Computed values

crystal; space group; method; result
C20H12FeN8Pd; P-1; r²SCAN + SOC; undoped conductivity σ divided by scattering time τ at 900 K 0.00015 ×10¹⁸ per Ω m s
B2BaS6; Cmce; r2SCAN; "high-frequency dielectric constant 4.80; lattice contribution to the static dielectric constant 5.30; refractive index 2.19; birefringence 0.257; reflectance R (hν < E_g) 0.139; clamped-ion polarisability 25.8 Å³ per formula unit"
BrC2N2NiRb; I4/mmm; HSE06; "high-frequency dielectric constant 3.03; refractive index 1.74; birefringence 0.032; reflectance R (hν < E_g) 0.073; clamped-ion polarisability 13.8 Å³ per formula unit"
As2Mn2Sr; I4/mmm; r2SCAN; volume 21.8 A^3/atom